When SiClF2 adsorbed on Ru/Si-terminated CsCl-type RuSi(110) is calculated with rev-vdW-DF2, the nearest surface Ru distance from adsorbate Si is 2.35 Å, the nearest surface Ru distance from adsorbate Cl is 2.58 Å, the intra-adsorbate F–Si bond length is 1.61 Å and the intra-adsorbate Si–Cl bond length is 2.21 Å.
When SiH2 on unpassivated RuAl(110) (molecular adsorbate, areal density 1.00 nm⁻²) is calculated with vdW-DF2 (remark: at best metastable, as a reacted form is lower in r2SCAN+rVV10), the minimum Si-Ru distance between adsorbate Si and surface Ru is 2.46 Å.
When SiH adsorbed on Ru(10-15) is calculated with rev-vdW-DF2, the nearest surface Ru distance from adsorbate Si is 2.41 Å, the nearest surface Ru distance from adsorbate H is 1.78 Å and the intra-adsorbate Si–H bond length is 1.76 Å.